Calculated properties

Q: What does r²SCAN+rVV10 give for cubic Li2MgCl4 (Fd-3m)?
A: The absolute ratio of negative- to positive-Grüneisen mode contributions to thermal expansion at room temperature, calculated with r²SCAN is 0.00 %.